Simulation summary

Formula & Symmetry & System & Functional & Remark & Result \\
\hline
pristine (0001) facet of hexagonal-phase La2O3 & - & C atom (bonded to H and 2 O, and to O of the surface) of intact adsorbed HCOOH, surface coverage 0.83 nm⁻² & PBEsol ΔSCF on r2SCAN+rVV10 geometries & its lab check passed, but had no case like this; at best metastable, as a reacted form is lower; a bond of the surface opens; a little less sure, as it converged slowly & binding energy Eb of the carbon 1s level with respect to the vacuum level of the surface without adsorbates (calibrated to one measured line) 293.03 eV \\
GeO2(110) (rutile, initially clean) + 2.8 HBr(ads) per nm² & - & surface area of 1.07 nm² per cell & r2SCAN+rVV10 & from a provisional projection; sensitive to the slab's thickness & pre-modification mean ICOHP of the back bonds to Ge that survive, at surface O that becomes bonded to 1 added H -7.64 eV; mean ICOHP of the intact O–Ge back bonds after modification, for surface O bonded to 1 added H -5.34 eV \\
substitutional NO at the Se site in a freestanding InSe monolayer & - & - & HSE06 & such values missed their lab check & (+/0) donor level above the valence band 0.66 eV; (+/0) donor level below the conduction band 1.61 eV; charge-state transition energy E(+1/0) on the absolute vacuum scale -5.78 eV; (0/−) acceptor level above the valence band 1.13 eV; (0/−) acceptor level below the conduction band 1.14 eV; charge-state transition energy E(0/-1) on the absolute vacuum scale -5.31 eV \\
a-In–Ga–Zn–O with cation ratio In:Ga:Zn = 1:1:2 & - & O atom (bonded to 1 Ga and 2 Zn; 3.89 Å from the defect) at interstitial H (charge -1; as a hydroxyl; nearest metals Zn at 2.5 Å, Ga at 2.5 Å, Zn at 2.6 Å, Ga at 2.7 Å and Zn at 2.8 Å) & r²SCAN & not checked against measurements; a learned potential made the glass; metals trap two of the electrons, and in HSE06 such forms are almost never as stable as charge +1; includes a lasting rearrangement of the glass; without the cell's charged background, about 0.2 eV higher per unit of positive charge; with the core hole its sign may differ & initial-state O 1s binding energy relative to the average for oxygen in the defect-free film -0.07 eV; initial-state O 1s core-level shift (CLS) from the same atom's binding energy in the pristine structure 0.07 eV \\
bare Pd(111) & - & C atom (in C2H5Ga; bonded to 3 H and C) of reacted GaEt3 (split into C2H5Ga (on Pd) and 2 × C2H5 (on Pd)), coverage 0.95 per nm² & PBEsol ΔSCF on r2SCAN+rVV10 geometries & its lab check passed, but had no case like this; other products may be lower; a charge-transfer final state, so the main line may lie higher & BE(C 1s) relative to the Fermi edge with single-line experimental calibration 284.60 eV \\
cubic GaSb & F-43m & substitutional Zn on the Ga site at the Ga-core 30° Shockley partial, Burgers vector 1/6⟨112⟩, line along ⟨110⟩, glide plane (111), core structure: glide set, with its core atoms paired along the line, one defect per 17.3 Å of line & HSE06 on r2SCAN geometries & the same calculation in r2SCAN missed its lab check in Si; only the best place tried, as it's hardly bound or is repelled; includes the potential of a charged line, which depends on the cell; an electronic state is unsure & Eb to the dislocation (q = -1, Eb > 0 attractive) 0.02 eV \\
the reaction Ir(EtCp)(chd)* + H* → Ir(chd)* + EtCpH* on Ir(211) precovered with 5.5 H per nm² & - & 1.82 nm² cell, EtCpH: 1-ethylcyclopentadiene, chd: 1,3-cyclohexadiene & optB88-vdW//rev-vdW-DF2 & the same calculation in rev-vdW-DF2 missed its lab check on clean surfaces' barriers; an adsorbate's ring lies on the surface, and has nearly left its metal & E_act vs. separately adsorbed reactants 1.54 eV \\
HfO2 & - & knocked-on oxygen atom, baddeleyite-type monoclinic phase with a < b < c and β = 99°, 192-atom cell, T = 0 K, one run, primary knock-on atom bonded to 4 Hf, launched with 42.8 eV at ~3° off [100] and 61° from head-on with a bonded neighbour, aimed to miss the O atom 2.8 Å ahead by 1.1 Å & HSE06 on r2SCAN geometries & not checked against measurements & stored energy of the relaxed damage 5.73 eV \\
gas-phase reaction MoO2Br2 + Si(OOH)(OSiH3)3 → MoO(OOSi(OSiH3)3)(OH)Br2 & - & second reactant: a molecular model of a hydroperoxide; surface modeled: silica & ωB97M-V//ωB97X-D3(BJ) & not checked against measurements; the new group bends back onto the metal, which a surface may not allow & enthalpy change of the reaction at 298 K -26.6 kJ/mol \\
α-cristobalite SiO2(101) surface with 4.9 single silanol groups per nm² & - & band of the O-H stretch of OH bonded to C and Hf (one mode per cell) at the reacting site after the step O-HfCl3* + glycol → O-HfCl2(OCH2CH2OH)* + HCl (earlier: HfCl4 binds at O-H and loses Cl as HCl), in-plane cell area of 1.6 nm² & rev-vdW-DF2 & such values missed their lab check in r2SCAN+rVV10; the product may have lower forms & harmonic frequency 3646 cm-1 \\
amorphous ternary oxide containing gallium and zinc in a mole ratio of 5 to 1 & - & Ga atom (bonded to 4 O; to 5 O without the defect; 2.42 Å from the defect) at an O vacancy (charge +2; the missing O was bonded to 2 Ga and 2 Zn; nearest metals Ga at 2.2 Å, Ga at 2.4 Å, Zn at 2.5 Å, Zn at 2.8 Å and Ga at 3.4 Å) & LAK on r2SCAN geometries & such values missed their lab check; a learned potential made the glass & nuclear quadrupole coupling constant C_Q of ⁷¹Ga 24.3 MHz \\
c-In2O3 & - & pair made of substitutional Ti on the In site and an O self-interstitial (Ti_In–O_i), charge -1, C1 symmetry, local vibrational mode: the 4th highest of 4, mostly of atoms other than the defect's O & r²SCAN & its lab check passed, but had no case like this; may lie within the host's longitudinal optical band & harmonic vibrational frequency 665 cm-1; harmonic vibrational frequency with ¹⁸O substituted for ¹⁶O at the defect O atom 661 cm-1; ω_harm (¹⁶O → ¹⁸O at an O 2.48 Å from the defect O) 653 cm-1 \\